linear response in PBEsol run on MnP-type PdSi in Pnma finished: total EPC strength = 0.33
linear response in r2SCAN run on monoclinic Ti8ON3 in P2/m, monoclinic, spin-orbit: if heavy finished: total EPC strength = 0.32
linear response in r2SCAN run on rock-salt InP in Fm-3m finished: total EPC strength = 1.12
linear response in r2SCAN run on tetragonal Ga3Nb in I4/mmm, tetragonal finished: total EPC strength = 0.12
linear response in r2SCAN run on orthorhombic Zn2MgBa in Pnma, orthorhombic finished: total EPC strength = 0.52
linear response in PBEsol run on tetragonal Nb4N5 in I4/m, tetragonal finished: total EPC strength = 0.76
linear response in r2SCAN run on Ba2Zn in I4/mmm finished: total EPC strength = 0.49
linear response in r2SCAN run on hexagonal Ti6Si2B in P-62m, hexagonal finished: total EPC strength = 0.20
linear response in r2SCAN run on rhombohedral Sc4BSe3 in R-3m, rhombohedral, spin-orbit: if heavy finished: total EPC strength = 0.32
linear response in r2SCAN run on orthorhombic Tm3AsS2 in Immm, orthorhombic finished: total EPC strength = 0.43
linear response in PBEsol run on orthorhombic GaCo3Zr3 in Cmcm, orthorhombic finished: total EPC strength = 0.48
linear response in PBEsol run on hexagonal Cd3Tb in P6_3/mmc, hexagonal finished: total EPC strength = 0.41
linear response in PBEsol run on hexagonal In5Ba in P6/mmm, hexagonal finished: total EPC strength = 0.94
linear response in r2SCAN run on Ho3Rh3Ga8 in Immm finished: total EPC strength = 0.60
linear response in r2SCAN run on tetragonal Zr2As3Se in P4mm, tetragonal finished: total EPC strength = 0.33
linear response in r2SCAN run on monoclinic Hf4N3 in C2/m, monoclinic finished: total EPC strength = 0.48
linear response in r2SCAN run on tetragonal In4AsSe3 in I4/mmm, tetragonal finished: total EPC strength = 0.72
linear response in r2SCAN run on Sc4Ni2InSi4 in C2/m finished: total EPC strength = 0.23
linear response in r2SCAN run on cubic Al2V3C in P4_132, cubic finished: total EPC strength = 0.39
linear response in r2SCAN run on orthorhombic GaTiGe in Cmcm, orthorhombic finished: total EPC strength = 0.41
linear response in r2SCAN run on hexagonal Bi5Sc6Te in P-62m, hexagonal finished: total EPC strength = 0.14
linear response in PBEsol run on hexagonal Ti3GeN2 in P6_3/mmc, hexagonal finished: total EPC strength = 0.46
linear response in r2SCAN run on Al12Si in Im-3 finished: total EPC strength = 0.52
linear response in r2SCAN run on Li4CuGa3 in R3m, spin-orbit: if heavy finished: total EPC strength = 0.37
linear response in r2SCAN run on TiNbC2 in R-3m finished: total EPC strength = 0.575
linear response in PBEsol run on orthorhombic ZnIr3Y3 in Cmcm, orthorhombic finished: total EPC strength = 0.44
linear response in r2SCAN run on tetragonal ZnSrBa in P4/nmm, tetragonal finished: total EPC strength = 0.38
linear response in r2SCAN run on monoclinic Sc3AsTe2 in C2/c, monoclinic finished: total EPC strength = 0.32
linear response in PBEsol run on tetragonal Sn4SbTe3 in I4/mmm, tetragonal finished: total EPC strength = 0.58
linear response in PBEsol run on monoclinic Rh3Nd3Si in C2/m, monoclinic finished: total EPC strength = 0.48
linear response in PBEsol run on hexagonal InTi2C in P6_3/mmc, hexagonal finished: total EPC strength = 0.125
linear response in r2SCAN run on tetragonal Zr8ZnN4 in I4/m, tetragonal finished: total EPC strength = 0.54